DFT results

zinc-blende AlP in F-43m, As on Al's site by hybrid DFT (HSE06) -> nearest-neighbour distance d<sub>NN</sub> of As (neighbour: P), charge +2 2.36 angstrom, displacement of As from the lattice site in charge state +2 0.02 angstrom, nearest-neighbour distance d<sub>NN</sub> of As (neighbour: P), charge +1 2.40 angstrom, displacement of As from the lattice site in charge state +1 0.03 angstrom